Relaxed structures from a DFT study of C on Si's site next to P on Si's site in SiC (P63mc); 4H polytype

They can include metastable forms, forms that only their symmetry keeps from distorting, and reference structures, such as a clean host or a free molecule. Many lattices were held, and may come from another functional. Learned potentials proposed many of the starting structures, and made any amorphous part.

A supercell with the defect (49 C, 1 P and 46 Si atoms, charge -1), relaxed in r2SCAN:
96
Lattice="9.2337 5.3311 0 -9.2337 5.3311 0 0 5.3311 10.0772" pbc="T T T"
Si -1.593 2.648 0.034
Si 1.535 2.64 0.004
Si -6.199 5.303 0.005
Si 3.182 5.324 0.007
Si 9.144 5.318 0.004
Si 4.678 7.978 0.036
C 6.162 6.074 0.263
C 6.159 5.405 1.736
C -4.615 7.988 1.809
C -1.517 2.699 1.91
C 1.542 2.666 1.891
C -6.169 5.332 1.894
C -3.076 5.337 1.889
C 0.012 5.337 1.894
C 3.087 5.331 1.886
C -1.537 7.994 1.877
C 1.537 7.998 1.89
C 4.597 8.029 1.912
C -0.008 10.665 1.891
Si 4.663 4.471 2.438
Si 6.158 7.13 2.442
Si -0.003 1.785 2.521
Si 1.546 4.444 2.519
Si -4.622 4.452 2.525
Si -1.526 4.454 2.528
Si -6.161 7.106 2.503
Si -3.064 7.11 2.505
Si 0 7.115 2.514
Si 3.082 7.118 2.516
Si -1.575 9.792 2.455
Si 1.529 9.772 2.523
C 1.538 4.445 4.42
C -1.537 4.451 4.421
C -6.145 7.115 4.405
C -3.081 7.108 4.404
C -0.001 7.114 4.417
C 3.076 7.105 4.408
C 6.159 7.12 4.39
C -4.598 9.773 4.368
C -1.552 9.783 4.384
C 1.544 9.775 4.421
C 4.619 9.781 4.417
C 0.005 12.439 4.415
Si 3.087 5.328 5.024
Si -7.694 7.998 5.041
Si -4.608 8.002 5.036
Si -1.545 8.005 5.036
Si 1.541 7.996 5.042
Si 4.622 7.994 5.019
Si 7.689 7.998 5.035
Si -3.077 10.684 5.017
Si -0.005 10.662 5.03
Si 3.089 10.668 5.049
Si -3.077 5.329 5.052
Si -0.007 5.339 5.054
C -0.017 5.335 6.949
C -4.609 7.985 6.934
C -1.547 7.986 6.936
C 1.541 7.991 6.934
C 4.605 7.989 6.898
C 6.157 10.633 6.938
C -6.155 10.651 6.923
C -3.082 10.67 6.917
C 0.002 10.652 6.923
C -1.537 13.324 6.921
C 1.54 13.322 6.93
C 3.098 10.664 6.952
Si 3.093 8.873 7.549
Si -4.623 11.558 7.547
Si -1.587 6.2 7.617
Si 1.527 6.21 7.562
Si 6.139 8.846 7.594
Si -6.151 8.874 7.569
Si -3.079 8.898 7.559
Si -0.003 8.877 7.57
Si 1.549 11.543 7.562
Si 4.667 11.531 7.617
Si -1.535 11.551 7.562
Si -0.01 14.21 7.564
C 6.096 8.633 9.402
C -3.081 8.925 9.444
C -1.689 6.205 9.537
C 1.485 6.2 9.456
C 3.141 8.829 9.471
C -6.147 8.872 9.458
C 0.014 8.871 9.46
C -1.497 11.515 9.455
C 1.599 11.529 9.456
C 4.777 11.533 9.54
C -4.665 11.562 9.476
C -0.025 14.197 9.457
P -4.573 13.301 10.038
Si 0.035 10.638 10.076
Si -3.064 10.671 10.073
Si -1.575 13.3 10.061
Si 1.545 13.317 10.074

A supercell with the defect (49 C, 1 P and 46 Si atoms, charge -1), relaxed in HSE06:
96
Lattice="9.2337 5.3311 0 -9.2337 5.3311 0 0 5.3311 10.0772" pbc="T T T"
Si -1.594 2.647 0.034
Si 1.534 2.64 0.003
Si -6.2 5.302 0.005
Si 3.184 5.324 0.006
Si 9.141 5.318 0.004
Si 4.679 7.976 0.036
C 6.163 6.076 0.264
C 6.159 5.407 1.729
C -4.615 7.988 1.806
C -1.517 2.699 1.911
C 1.543 2.666 1.891
C -6.168 5.332 1.894
C -3.076 5.338 1.889
C 0.012 5.337 1.894
C 3.087 5.331 1.887
C -1.537 7.995 1.877
C 1.537 7.998 1.89
C 4.596 8.029 1.912
C -0.007 10.665 1.891
Si 4.664 4.473 2.435
Si 6.158 7.13 2.44
Si -0.003 1.785 2.521
Si 1.546 4.445 2.52
Si -4.622 4.453 2.525
Si -1.526 4.454 2.527
Si -6.16 7.107 2.503
Si -3.064 7.111 2.505
Si -0.001 7.116 2.515
Si 3.081 7.118 2.516
Si -1.575 9.794 2.454
Si 1.529 9.772 2.523
C 1.538 4.445 4.421
C -1.537 4.451 4.421
C -6.145 7.116 4.406
C -3.081 7.108 4.403
C -0.001 7.114 4.417
C 3.075 7.104 4.408
C 6.159 7.12 4.389
C -4.597 9.773 4.366
C -1.553 9.783 4.382
C 1.544 9.776 4.422
C 4.619 9.781 4.417
C 0.005 12.439 4.415
Si 3.088 5.328 5.023
Si -7.694 7.998 5.041
Si -4.607 8.002 5.037
Si -1.545 8.005 5.036
Si 1.541 7.996 5.042
Si 4.622 7.994 5.018
Si 7.69 7.998 5.034
Si -3.077 10.685 5.017
Si -0.006 10.662 5.03
Si -3.077 5.329 5.052
Si -0.008 5.34 5.054
Si 3.089 10.668 5.05
C -4.608 7.984 6.935
C -1.547 7.986 6.937
C 1.541 7.992 6.935
C 4.605 7.989 6.897
C 6.157 10.632 6.937
C -6.154 10.651 6.924
C -3.082 10.67 6.918
C 0.002 10.652 6.924
C -1.537 13.324 6.92
C 1.54 13.322 6.931
C -0.018 5.335 6.951
C 3.099 10.664 6.954
Si -4.623 11.559 7.548
Si -1.588 6.2 7.62
Si 1.528 6.21 7.562
Si 6.139 8.845 7.593
Si -6.15 8.874 7.569
Si -3.079 8.898 7.559
Si -0.004 8.877 7.57
Si 3.093 8.873 7.55
Si 1.549 11.543 7.562
Si 4.669 11.531 7.62
Si -1.535 11.551 7.562
Si -0.01 14.211 7.564
C 6.095 8.628 9.4
C -3.082 8.926 9.444
C -1.696 6.203 9.541
C 1.484 6.2 9.457
C 3.142 8.828 9.473
C -6.147 8.871 9.459
C 0.014 8.87 9.46
C -1.496 11.514 9.455
C 1.601 11.528 9.457
C 4.784 11.531 9.544
C -4.667 11.563 9.477
C -0.025 14.196 9.457
P -4.576 13.298 10.037
Si 0.036 10.637 10.076
Si -3.064 10.672 10.072
Si -1.575 13.299 10.06
Si 1.545 13.317 10.074

A supercell with the defect (49 C, 1 P and 46 Si atoms, charge -1), relaxed in PBEsol:
96
Lattice="9.2337 5.3311 0 -9.2337 5.3311 0 0 5.3311 10.0772" pbc="T T T"
Si 1.537 2.637 0.006
Si -1.578 2.657 0.03
Si -6.201 5.305 0.007
Si 0.04 5.31 0
Si 3.187 5.323 0.006
Si 9.139 5.319 0.004
Si 1.543 7.984 -0.001
Si 4.665 7.984 0.033
C 6.165 6.009 0.239
C 6.158 5.415 1.709
C -4.619 7.987 1.806
C -1.524 2.697 1.908
C 1.54 2.666 1.892
C -6.17 5.33 1.895
C -3.076 5.34 1.889
C 0.012 5.336 1.894
C 3.088 5.33 1.887
C -1.536 7.996 1.877
C 1.538 7.998 1.89
C 4.6 8.028 1.91
C -0.01 10.665 1.892
Si 4.669 4.47 2.435
Si -0.004 1.785 2.519
Si 1.546 4.443 2.52
Si -4.622 4.454 2.524
Si -1.527 4.455 2.527
Si -6.161 7.106 2.502
Si -3.066 7.115 2.504
Si 0 7.116 2.513
Si 3.083 7.117 2.514
Si 6.156 7.131 2.457
Si -1.581 9.792 2.454
Si 1.528 9.77 2.524
C 1.537 4.446 4.421
C -1.537 4.451 4.42
C -6.145 7.116 4.405
C -3.081 7.109 4.403
C -0.001 7.115 4.416
C 3.076 7.105 4.407
C 6.16 7.119 4.391
C -4.596 9.774 4.364
C -1.554 9.784 4.381
C 1.544 9.776 4.422
C 4.619 9.782 4.417
C 0.005 12.44 4.414
Si 3.088 5.328 5.022
Si -7.694 7.999 5.039
Si -4.607 8.003 5.037
Si -1.545 8.006 5.035
Si 1.542 7.997 5.042
Si 4.621 7.996 5.019
Si 7.692 7.999 5.035
Si -3.077 10.682 5.02
Si -0.006 10.663 5.029
Si 3.089 10.67 5.05
Si -3.077 5.33 5.051
Si -0.007 5.341 5.054
C -4.609 7.983 6.937
C -1.546 7.985 6.937
C 1.542 7.992 6.935
C 4.606 7.991 6.898
C 6.158 10.633 6.937
C -6.154 10.652 6.923
C -3.082 10.67 6.919
C 0.002 10.653 6.923
C -1.538 13.325 6.922
C 1.539 13.323 6.93
C -0.019 5.336 6.951
C 3.099 10.666 6.955
Si -1.586 6.202 7.621
Si 1.528 6.21 7.561
Si 6.139 8.849 7.594
Si -6.151 8.875 7.567
Si -3.079 8.897 7.561
Si -0.003 8.879 7.568
Si 3.092 8.875 7.552
Si 1.548 11.544 7.562
Si 4.667 11.53 7.622
Si -4.622 11.56 7.55
Si -1.535 11.552 7.563
Si -0.01 14.212 7.565
C 6.094 8.65 9.411
C -3.081 8.921 9.448
C -1.71 6.198 9.548
C 1.48 6.198 9.456
C 3.141 8.827 9.474
C -6.148 8.871 9.456
C 0.017 8.872 9.459
C -1.496 11.516 9.455
C 1.606 11.529 9.457
C -4.666 11.565 9.477
C -0.025 14.197 9.458
C 4.801 11.524 9.552
P -4.579 13.3 10.042
Si -3.065 10.673 10.074
Si -1.572 13.3 10.063

A supercell with the defect (49 C, 1 P and 46 Si atoms, charge -1), relaxed in RPBE:
96
Lattice="9.2337 5.3311 0 -9.2337 5.3311 0 0 5.3311 10.0772" pbc="T T T"
Si 1.536 2.638 0.005
Si -1.585 2.652 0.031
Si -6.201 5.303 0.006
Si 3.183 5.324 0.005
Si 9.142 5.318 0.003
Si 4.67 7.98 0.034
C 6.164 6.037 0.249
C 6.159 5.407 1.72
C -4.617 7.988 1.811
C -1.52 2.698 1.91
C 1.541 2.666 1.891
C -6.169 5.331 1.894
C -3.076 5.339 1.889
C 0.012 5.337 1.894
C 3.088 5.33 1.887
C -1.536 7.995 1.878
C 1.538 7.998 1.89
C 4.598 8.028 1.911
C -0.009 10.665 1.892
Si 4.667 4.47 2.438
Si -0.003 1.785 2.52
Si 1.546 4.444 2.52
Si -4.622 4.453 2.524
Si -1.527 4.455 2.527
Si -6.161 7.106 2.503
Si -3.065 7.114 2.506
Si 0 7.116 2.514
Si 3.082 7.117 2.515
Si 6.157 7.13 2.45
Si -1.579 9.792 2.456
Si 1.528 9.771 2.524
C 1.537 4.445 4.42
C -1.537 4.451 4.42
C -6.145 7.116 4.405
C -3.081 7.109 4.403
C -0.001 7.114 4.416
C 3.076 7.104 4.407
C 6.16 7.118 4.388
C -4.597 9.773 4.366
C -1.554 9.783 4.382
C 1.544 9.776 4.422
C 4.619 9.782 4.417
C 0.005 12.439 4.414
Si 3.088 5.328 5.023
Si -7.694 7.998 5.04
Si -4.607 8.003 5.037
Si -1.545 8.005 5.036
Si 1.542 7.996 5.042
Si 4.622 7.995 5.018
Si 7.691 7.998 5.034
Si -3.077 10.683 5.019
Si -0.006 10.662 5.03
Si 3.089 10.669 5.05
Si -3.077 5.33 5.051
Si -0.007 5.34 5.054
C -4.609 7.983 6.936
C -1.546 7.985 6.937
C 1.541 7.992 6.935
C 4.606 7.99 6.898
C 6.157 10.632 6.937
C -6.154 10.651 6.924
C -3.082 10.67 6.918
C 0.002 10.653 6.924
C -1.538 13.325 6.921
C 1.539 13.323 6.93
C -0.018 5.336 6.95
C 3.098 10.666 6.954
Si -4.622 11.56 7.549
Si -1.585 6.201 7.62
Si 1.528 6.21 7.562
Si 6.139 8.848 7.594
Si -6.151 8.874 7.568
Si -3.079 8.897 7.56
Si -0.003 8.878 7.569
Si 3.092 8.875 7.551
Si 1.548 11.543 7.562
Si 4.666 11.53 7.62
Si -1.536 11.552 7.562
Si -0.01 14.211 7.565
C 6.097 8.655 9.41
C -3.081 8.924 9.446
C -1.701 6.197 9.542
C 1.482 6.198 9.456
C 3.139 8.829 9.472
C -6.147 8.87 9.457
C 0.014 8.87 9.459
C -1.496 11.516 9.455
C 1.603 11.528 9.457
C 4.79 11.525 9.545
C -4.665 11.562 9.476
C -0.024 14.197 9.458
P -4.576 13.302 10.041
Si 0.038 10.639 10.076
Si -3.065 10.673 10.073
Si -1.573 13.301 10.062
Si 1.544 13.315 10.075
